DFT results

formula  theory  remark  barrier for exchange with a surface atom [eV]
lone Mo adatom on the Pt-alloyed Al(111) surface, with Pt in 25% of top-layer sites  GGA-PBEsol  not checked against measurements; the search for paths was incomplete; a lower site may have been missed; the adatom is metastable, as it's lower once it enters or rearranges the surface; it may sink or react before it hops; a saddle lies slightly off the traced path; the added element's arrangement is assumed  0.005